Calculated properties

Compound, Symmetry, Method, G_Hill [GPa], Young's modulus E in the Hill approximation [GPa], Highest zone-center phonon frequency of the computed cell [cm^-1], ΔH_mix relative to Na2BeGeSe4 (I-4) and Na2BeGeS4 (I-4) [meV/atom], Poisson's ratio (Voigt–Reuss–Hill average), Polycrystalline longitudinal elastic wave velocity v_l [km/s]
Na2BeGeSe3S, "P1, no. 1", PET-MAD-S 1.6 (machine-learned potential), 13.85, 36.59, 540.4, 0.695, 0.321, 3.850